| Compound | Space group | Theory | Remark | E_f [eV per atom] |
|---|---|---|---|---|
| CsRbSb2O5 | P1, #1 | MS-PBEl | doubtful: it includes the strain energy of another functional's geometry | -1.5 |
| ZrMo3Se2Te6 | P3m1, #156 | HSE06 | doubtful: it includes the strain energy of another functional's geometry | -0.5 |